PBEsol ΔSCF on r²SCAN+rVV10 geometries run on OH-terminated m-HfO2(-111) (terminal OH: 2.3 nm⁻², bridging OH: 2.3 nm⁻²), surface Hf atom (bonded to 6 O, and to O of the adsorbate; 1.5 Å below the adsorbate-free surface's top heavy atom) beside the adsorbed product of the step O-HfBr3* + H2O → O-HfBr2(OH)* + HBr (earlier: HfBr4 binds at O-H and loses Br as HBr), adsorbate coverage of 0.76 per nm² (remark: its lab check passed, but had no case like this; its calibration, in a metal, may not carry over; the product may have lower forms; less sure for a transition metal in a compound) finished: BE(Hf 4f7/2) relative to E_vac of the surface prior to adsorption (single-line experimental calibration) = 21.12 eV
r²SCAN-D4//ωB97X-D3(BJ) run on gas-phase ion-pair formation e⁻ + La(OH)(OEt)2 → La(OH)(OEt)⁺ + OEt⁻ + e⁻ (remark: not checked against measurements) finished: Eth (thermochemical, 0 K) = 7.69 eV
PBEsol ΔSCF on r²SCAN+rVV10 geometries run on hydroxylated hexagonal La2O3(0001), with 10.0 OH per nm², surface O atom (bonded to 3 La, and to Zr of the adsorbate; 0.3 Å below the adsorbate-free surface's top heavy atom) beside the adsorbed product of the step O-Zr(NEtMe)3* + H2O → O-Zr(NEtMe)2(OH)* + HNEtMe (earlier: Zr(NEtMe)4 binds at O-H and loses NEtMe as HNEtMe), coverage 0.83 per nm² (remark: its lab check passed, but had no case like this; one of several forms of this termination; the surface is metastable, as it has a lower form; the product may have lower forms; a little less sure, as it converged slowly) finished: BE(O 1s) relative to E_vac of the surface prior to adsorption (single-line experimental calibration) = 533.31 eV
r2SCAN meta-GGA run on In-Ga-Zn oxide (amorphous, 2:3:1 metal atomic ratio), O atom (bonded to 2 Ga and 1 Zn; 3.04 Å from the defect) at an O vacancy with one H 2.6 Å away (charge -1; as H on metal; the missing O was bonded to 3 In; the metals nearest to the vacant site are In at 1.5 Å, In at 2.0 Å, In at 2.3 Å, Ga at 3.1 Å and Zn at 3.2 Å) (remark: such values missed their lab check; a learned potential made the glass; metals trap two of the electrons, and in HSE06 such forms are almost never as stable as charge +1) finished: ¹⁷O quadrupolar coupling constant C_Q = 5.82 MHz, asymmetry parameter η of the electric field gradient tensor = 0.08
r2SCAN meta-GGA run on O vacancy near the interface of ZrO2/SiO2 on Si(001), 2.7 Å into the amorphous SiO2 from interface 3, the second interface of SiO2 with ZrO2, at a site bonded to 1 Si + 1 Zr, Fermi level at the VBM of Si, against O2 molecules (remark: one site in one model; includes a wider rearrangement of the stack; not checked against measurements) finished: formation energy (q = +2) = 6.12 eV
r2SCAN meta-GGA run on a-In-Ga-O (cation ratio In:Ga = 1:5), O atom (neighbours Ga at 1.93 Å (which has 4 O), Ga at 1.96 Å (4 O), Ga at 2.00 Å (5 O); 1.98 Å from the defect) at an O vacancy (charge +2; the missing O was bonded to 3 Ga; nearest metals Ga at 1.8 Å, Ga at 2.0 Å, Ga at 2.3 Å, Ga at 2.5 Å and Ga at 3.2 Å) (remark: not checked against measurements; a learned potential made the glass; includes a lasting rearrangement of the glass; without the cell's charged background, about 0.2 eV higher per unit of positive charge; with the core hole its sign may differ) finished: initial-state O 1s core-level binding energy shift relative to the O average in the defect-free film = 0.56 eV, O 1s BE shift (initial state only, same atom, defective minus pristine) = 0.69 eV
LAK ΔSCF on r²SCAN geometries run on monoclinic ZrO2(010) slab contacted on both sides by TiN(001), O atom (bonded to 2 Zr at 1.92 to 2.07 Å and 1 Ti at 2.07 Å; 3.3 Å from the defect's centre; 2.0 Å into the monoclinic ZrO2(010) from the electrode's outer plane) at Cl on O's site (2.3 Å into the monoclinic ZrO2(010) from the electrode's outer plane) in a stack (remark: atoms' shifts narrowly missed their lab check; one small model of the interface; the stack has a lower, rebuilt form; includes a wider rearrangement of the stack; the stack's own moments are left out; the oxide's binding energies are probably too high) finished: O 1s XPS peak position in binding energy (EF = 0, calibrated to one measured peak) = 531.05 eV
HISS run on Si, ruthenium at an interstitial site (Ru_{i}), net magnetization 1 μB (q = +1), 2 μB (q = 0) (remark: such values missed their lab check) finished: Eem^vert (e⁻ capture, initial q = +1) = 1.19 eV, vertical excitation energy from the defect level to the CBM, initial charge state 0 = 1.26 eV, Eem for hole capture at q = 0 (vertical, if radiative) = 0.16 eV, E_opt (vertical), hole photoionization to the valence band from charge +1 = 0.23 eV
r²SCAN ΔSCF on r²SCAN+rVV10 geometries run on zinc-blende ZnS(110) with one H2S per top-layer Zn, one third dissociated to SH + H, Br atom (bonded to Zn of the surface; accepting 2 H bonds from S) of reacted HBr (split into Br (on Zn) and H (on S)), adsorbate coverage of 0.82 per nm² (remark: not checked against measurements; the surface is metastable, as it has a lower form; other products may be lower) finished: Br 3d5/2 XPS chemical shift referenced to the Br atom bonded to H in the free HBr molecule = -4.09 eV, initial-state contribution to the bromine 3d5/2 chemical shift from bromine bonded to hydrogen in HBr vapour = -1.36 eV, final-state relaxation contribution to the Br 3d5/2 chemical shift from bromine bonded to hydrogen in the free HBr molecule = -2.73 eV
r²SCAN ΔSCF on r²SCAN+rVV10 geometries run on clean (110)-oriented InP surface, surface In atom (bonded to 3 P, and to F of the adsorbate; 0.3 Å below the adsorbate-free surface's top heavy atom) beside the adsorbed product of the step WF6 → WF5* + F*, adsorbate coverage of 0.68 per nm² (remark: its lab check passed, but had no case like this; the product may have lower forms) finished: In 3d5/2 core-level shift with respect to the substrate line = -0.07 eV, ΔBE_initial(In 3d5/2) vs. substrate peak = -0.43 eV, relaxation contribution to the In 3d5/2 chemical shift with respect to the substrate peak = 0.36 eV
DFT (PBEsol) run on RuAl (space group No. 221), random substitution of ruthenium by zinc, 24% of Ru sites, equivalent to 11.8 per 100 total lattice sites finished: ρ = 7.39 g/cm³, relative volume difference from the pristine crystal with the same number of sites (uncertain by 0.5 percentage points or more) = 1.9 %
PBE0-D3(BJ)/SMD//B3LYP-D4 run on attack of water that breaks the Si–Si bond of the SiGe cluster model SiF3-Si(GeH3)3 in the aqueous phase, competing associative path, not the lowest found, 3 extra explicit waters, pure water (remark: this method missed its lab check) finished: free energy of activation ΔG_act (25 °C, max. rise from reactants or any prior minimum) = 75.8 kJ mol⁻¹
r²SCAN on HSE06 geometries run on α-Al2O3 (space group R-3c), Cl on O's site next to N on O's site, charge +1, spin 1/2, about C1 symmetry, nucleus: O with 4 Al at 1.86 to 2.00 Å, 2.64 Å from the atom with the most spin (remark: in a test radical the isotropic part was over 25% off the all-electron value) finished: ¹⁷O A_iso = -17.1 MHz, anisotropic part b of the ¹⁷O hyperfine interaction (A∥ = a_iso + 2b) = -7.51 MHz
ωB97M-V/SMD//B3LYP-D4 run on TS2 structure on the Ga–P cleavage pathway of Ga(OH)2(H2O)-PH2 (a molecular model of GaP) reacting with HF in water, 3 further explicit waters, etchant at 1 mol/L, direct path with no adduct; at this point: Ga-F forms, Ga-P breaks and H transfer finished: Wiberg bond index (WBI) for the Ga-P bond to the departing group = 0.55, q_IAO(central Ga) = 1.18 e, IAO charge q(P) of the leaving atom = 0.27 e, Ga-F WBO (bond being formed) = 0.16
r2SCAN meta-GGA run on W (space group Im-3m), ordered alloy with Zr on 1 of 16 W sites, neutral W15Zr cell of symmetry Pm-3m finished: average lattice parameter a referred to the host unit cell = 3.183 Å
ωB97M-V//ωB97X-D3(BJ) run on the gas-phase reaction Al(CH3CH(CH3)O)(CH3)2 + SiCl(OSiH3)3 → Al(CH3)2Cl + Si(OSiH3)3(OCH(CH3)2), second reactant: a molecular model of a chloride; surface modeled: silica (remark: not checked against measurements) finished: Gibbs free energy of the products relative to the reactants at 200 °C and 1 bar = -41.4 kJ mol⁻¹, Gibbs free energy of the products relative to the reactants at 300 °C and 1 bar = -39.8 kJ mol⁻¹, Gibbs free energy of the products relative to the reactants at 400 °C and 1 bar = -38.3 kJ mol⁻¹
HSE06 hybrid DFT run on anatase TiO2 (space group I41/amd), F on O's site next to N on O's site, charge +1, spin 1/2, about Cs symmetry, nucleus: O with 3 Ti at 1.91 to 2.00 Å, 2.75 Å from the atom with the most spin, mean of 2 alike (remark: this charge is never the stable one) finished: p-projected spin magnetization within the atom's PAW sphere = 0.029 electrons
DFT (PBEsol) run on O diffusion along the coincidence interface of Ru(0001) with O-terminated α-quartz SiO2(0001), matched at 13:4 surface cells, rotated by 13.9°, SiO2 strained by -0.9% and -0.9% (remark: the same calculation in r2SCAN missed its lab check; an idealized interface; some host atoms leave their sites in the lowest form) finished: E_segr vs the solute in its ground-state site in bulk Ru (<0 = bound) = -3.62 eV
rev-vdW-DF2//r²SCAN+rVV10 run on otherwise clean Si0.5Ge0.5(001)-2×1, strained to the lattice of Si (−2.0%), reaction CH2* → CH* + H* (decomposition of an adsorbed fragment; the group's H moves to a surface Ge atom that is bonded to its site) bridging neighbouring atoms of two dimers in one row (Si and Si), 2.36 nm² cell (remark: not checked against measurements; a state with two lone dangling bonds may have a lower, spin-polarized form; may include a dimer's change of tilt; one random arrangement of the alloy; other bonds change too; the path was followed in a higher electronic state) finished: reaction energy ΔE = 0.95 eV
HSE06-D3(BJ)//r²SCAN+rVV10 run on clean w-ZnO(10-10), etch step *OH + *OH → *O + H2O(g) (H2O forming from OH and a neighbouring OH; once the site has reacted with 2 HF), A_cell = 1.34 nm² finished: calculated gap between the highest occupied and lowest unoccupied levels of the thin slab at the TS, including surface states = 2.52 eV, calculated thin-slab band gap including surface states after the reaction step and removal of any gaseous product = 2.51 eV, E_HOMO − E_vac of the slab (after the step, any gaseous product desorbed) = -6.77 eV, slab LUMO energy vs. vacuum after reaction, with any gas-phase product removed = -4.26 eV
harmonic transition-state theory on RPBE//rev-vdW-DF2 run on Si3H8* → SiH3SiH2SiH2* + H* on Cl-precovered Ni/Si-terminated NiSi(111) (6.9 Cl/nm²), slab cell with a surface area of 1.16 nm² (remark: the layer rearranges into a higher form than its reference, and a lower one may exist) finished: 300 °C reverse rate constant per site at unit coverages, log10(k/s⁻¹) = 9.4
r2SCAN meta-GGA run on amorphous Ga-Zn oxide (Ga:Zn = 1:2), O atom (bonded to 2 Ga and 1 Zn at 1.86 to 1.97 Å), defect-free, quenched sample 5 (remark: such values missed their lab check; a learned potential made the glass) finished: ¹⁷O quadrupolar coupling constant C_Q = 4.77 MHz, asymmetry parameter η of the electric field gradient tensor = 0.24
RPBE//rev-vdW-DF2 run on reaction HCOOH* → HCO* + OH* on Ru(0001) precovered with 3.1 Me-amd per nm², 1.59 nm² cell, Me-amd: N,N'-dimethylacetamidinate (remark: an adsorbed state may be short-lived) finished: ETS − E(separately adsorbed products) = 0.86 eV
HSE06 hybrid DFT run on cubic Y2O3 (space group No. 206), pair made of silicon at the yttrium position and hafnium at the yttrium position (Si_{Y}–Hf_{Y}), ground-state configuration in each charge state (remark: the supercell may bias an open shell's anisotropy; not checked against measurements) finished: hydrostatic strain-induced shift in formation energy for charge state q = -1 at ΔV/V = -1.5%, with EF at the valence band maximum = -16 meV, hydrostatic strain-induced shift in formation energy for charge state q = -1 at ΔV/V = +1.5%, with EF at the valence band maximum = 6 meV, formation energy shift for q = -1 at EF = EV under -2% in-plane biaxial strain on (001), energetically preferred orientation = -224 meV, formation energy shift for q = -1 at EF = EV under +2% in-plane biaxial strain on (001), energetically preferred orientation = -212 meV, ΔE_form (-1% strain, uniaxial stress ∥ [110], q = -1, EF at VBM, most stable orientation) = -107 meV, ΔE_form (+1% strain, uniaxial stress ∥ [110], q = -1, EF at VBM, most stable orientation) = -54 meV
DD-RSH-CAM run on MgZn7Se8 (space group F-43m), C on Mg's site, an ordered alloy finished: 0–0 transition energy for electron capture starting from charge state +2 = 1.91 eV, relaxation energy E_rel (electron capture, initial charge +2) = 0.72 eV, mean phonon energy ħω for electron capture at q = +2 = 19 meV, lower-bound Huang-Rhys factor for capture of an electron by the defect with charge +2 = 37.6, configuration-coordinate crossing-point barrier for electron capture by the +2 charge state = 0.49 eV, peak photon energy emitted if electron capture by the +2 charge state is radiative = 1.19 eV
rev-vdW-DF2 run on bilayer of BiTeCl (Cl-Bi-Te from the bottom) on BiTeCl (Te-Bi-Cl from the bottom) sliding from AbC AcB to AbC BaC stacking, stacking written from the bottom layer up, anion sites capitalized (remark: not checked against measurements) finished: lattice const. (fixed to the 1L value) = 4.250 Å, change in the electrostatic potential offset (upper vacuum plateau minus lower) = 91.9 mV, out-of-plane 2D switchable polarisation (magnitude of ΔPz/2) = 0.407 pC/m, 2D elastic stiffness c11 (single layer) = 30.3 N/m, 2D elastic stiffness c12 (single layer) = 7.5 N/m
r²SCAN-D4/SMD//B3LYP-D4 run on breaking of the Si-N bond by F⁻(aq) in silicon nitride modeled as the cluster SiF3-NHSiH3, associative pathway, 2 additional explicit waters, etchant concentration 1 mol/L (remark: this method missed its lab check) finished: free energy of the Si–N bond-breaking transition state TS4 relative to the isolated reactants at 25 °C = -52.5 kJ mol⁻¹, product-complex free energy at 25 °C, referenced to the free reactants = -71.6 kJ mol⁻¹
r2SCAN meta-GGA run on Ge, pair made of a substitutional indium atom and a substitutional aluminum atom (In_{Ge}–Al_{Ge}), net magnetization 1 μB (q = -1), 0 μB (q = -2) (remark: the pair isn't bound at some charges; from an extrapolated curve; such barriers missed their lab check, and real ones can be far lower) finished: classical barrier for hole capture at charge state -2 (configuration-coordinate diagram) = 0.50 eV
HSE06 at r²SCAN's lattice run on MgO, pair made of titanium at the magnesium position and nitrogen at the oxygen position (Ti_{Mg}–N_{O}), charge state 0, C_4v symmetry finished: N-Ti bond distance at the defect site = 1.893 Å
r²SCAN+rVV10 with HSE06 band edges run on 2H-MoSe2 (space group P63/mmc), Ir on Mo's site (remark: a further charge may be stable) finished: highest stable charge q = 1 e
RPBE//r²SCAN+rVV10 run on rearranged form of amorphous Ta2O5 with OH, after adsorbing 1.6 HCl per nm², removal of one surface atom as H2O(g), 1.27 nm² cell (remark: not checked against measurements; an upper bound; one patch of a glass that a learned potential made; the starting surface has a lower form) finished: removal energy at the easiest site found, with any ligands taken from the surface = 0.39 eV
RPBE//rev-vdW-DF2 run on Si3H8* dissociation into SiH3SiHSiH3* and H* on Si-terminated NbSi2(10-12) with 16.3 preadsorbed F atoms per nm², slab cell with a surface area of 1.53 nm² (remark: the layer has a lower arrangement that the search missed; the surface itself rearranges; counts from the reactant's rearranged layer; may include a further rebuilding of the surface) finished: transition-state energy referenced to the vapour-phase reactant = 1.82 eV